First-principles data

According to RPBE against the same mixture, Pd₉SrAs₂P₃ [P6₃/mmc, #194] (compare: mixture) has a RPBE energy relative to the mixture of competing phases of 23 meV/atom.

At the r²SCAN+rVV10 level, rock-salt YbSe shows a ΔE_f of -2.29 eV atom⁻¹. Experimentally, it has a formation enthalpy of -443.9 kJ/mol, or -2.3 eV/atom (298 K, mean of second and third law, EuSe thermal functions used, Knudsen weight loss).

According to r²SCAN, fluorite-type BaCl₂ has an electronic part of the relative permittivity (ε_el) of 2.77, a lowest zone-center optical phonon frequency of 128 cm^-1, a highest Γ-point phonon frequency including LO–TO splitting of 205 cm^-1 and a mean wavenumber of the polar vibrational modes of 128 cm^-1.

According to r²SCAN+rVV10, Sr3Mg5Hg6Te2 [R-3m] has a transport spin polarisation P_t (negative for minority spin) of 0.0 %, an rms Fermi velocity of 7.99 10⁵ m/s, a product of bulk resistivity and electron mean free path of 29.6 10⁻¹⁶ Ω m², a minimum ρλ over the transport axes of 19.8 10⁻¹⁶ Ω m², a largest principal plasma frequency of 4.57 eV and a range of the plasma energy ħω_p over all directions (highest minus lowest) of 4.14 eV.

At the HSE06 level, AgCsBr₂ [Cmcm, #63] shows a calculated band gap of 3.33 eV.

At the HSE06 level, Li₃ScB₂O₆ [P1, #1] shows a calculated band gap of 6.77 eV.

According to r²SCAN+rVV10, Zn₂GeSiN₄ [Pc, #7] has a net magnetic moment μ of 0.00 Bohr magnetons per atom.

At the PBEsol with the coupling to phonons level, In₂IrLi [Fm3̄m, #225] shows a linear specific heat coefficient of 4.76 mJ/(mol K²).

At the r²SCAN level, InLuF₆ [R3̄, #148] shows an ε_s of 5.8.

At the PBE level, BeCa₂Si₃N₆ [P1, #1] shows an atomic volume of 11.0 Å3/atom.

According to r²SCAN, TiZn2 [Fd-3m] has a D_calc of 6.67 g/cm³, a ΔE vs. competing phases of -53 meV/atom, an atomization energy per atom of 2.82 eV atom⁻¹ and a N(E_F) of 0.40 per eV per atom.

At the PBEsol level, AuAc [Pm3̄m, #221] shows a logarithmically averaged phonon energy ħω_log of 5.7 meV, a London magnetic penetration depth of the defect-free crystal of 42 nm, an intrinsic coherence length ξ_0 of 592 nm, a superconducting gap variation over the Fermi surface of 17 % and a λ⟨ω²⟩ of 28 meV².

At the r²SCAN level, Zr₃C₂ [P3̄m1, #164] shows a highest magnetic moment on any atom of 0.07 μB, a saturation magnetisation μ_0M_s of 0.00 T, a spin polarization ratio at the Fermi energy (absolute value) of 0.0 % and an energetic preference for ferromagnetism over the lowest-lying alternative ordering of -6 meV per magnetic atom.

At the r²SCAN+rVV10 level, Bi₅Hg₂Li₃Na₂ [P3m1, #156] shows a net magnetic moment μ of 0.00 Bohr magnetons per atom.

According to a calculation of effective masses (r²SCAN on HSE06+D3's structure, without spin-orbit coupling), Zn₂P₂Se₆ [P3̄1c, #163] has a ⟨m_h*⟩ of 0.70 m_0, an electron DOS mass of 0.24 m_0, a smallest principal value of the conduction-band effective mass tensor of 0.16 m_0, an electron effective mass in the heaviest direction of 0.68 m_0, an interband spacing to the next-higher band at the electron band edge of 0.56 eV and a valence-band DOS effective mass of 2.91 m_0.

According to r²SCAN, Ag₂Tl₂SiSe₄ [Ibam, #72] has a ΔE_f of -0.44 eV atom⁻¹.

At the LDA level, LiHfCuP2 [P3m1] shows a D_calc of 7.03 g/cm³ and a N(E_F) of 0.11 per eV per atom.

According to r²SCAN+rVV10, Li2MnZr2Br12 [P-31m] (remark: the magnetic order is undecided) has a net magnetic moment μ of 0.29 Bohr magnetons per atom.

At the r²SCAN+rVV10 with independent particles and HSE06's gap, at long wavelengths level, GaCuK₂P₂ [Pmmn, #59] shows a long-wavelength birefringence in the independent-particle approximation of 1.201 and a static refractive index in the independent-particle approximation of 3.00.

According to the Bethe-Salpeter equation (on r²SCAN's bands), rhombohedral TiBaO₃ [R3m, #160] has a BSE binding energy of the lowest singlet exciton of 0.416 eV, a splitting between the lowest singlet and the lowest bright exciton of 38 meV, an E(first non-dark singlet) − E(S_1) of 38 meV and an energy of the lowest singlet exciton relative to the lowest triplet of 106.4 meV.

At the HSE06 level, Ga₂CuPSe₂ [I4̄m2, #119] shows a net magnetic moment μ of 0.00 Bohr magnetons per atom.

According to PBEsol, NbTi₂Sc₂C₂N₃ [R3̄m, #166] has a ΔE_f of -1.54 eV atom⁻¹.

At the r²SCAN level, AlIr₂Sc [Fm3̄m, #225] shows an electrical resistivity due to phonon scattering at 300 K in the direction of highest conductivity, calculated with r²SCAN of 8.40 μΩ cm, a r2SCAN electrical resistivity anisotropy ratio (max/min) of 1, an electron-phonon resistivity at 77 K in the Ziman approximation of 1.15 μΩ cm, a phonon-limited temperature coefficient of resistivity α (r2SCAN, 300 K) of 0.39 % per K, a τ_Drude (300 K, r2SCAN) of 232.5 fs and an intraband plasma energy at the r2SCAN level of 1.58 eV.

At the r²SCAN level, MgTi₂O₁₀As₂ [P2₁/c, #14] shows a calculated E_P at the smallest direct gap of 0.03 eV.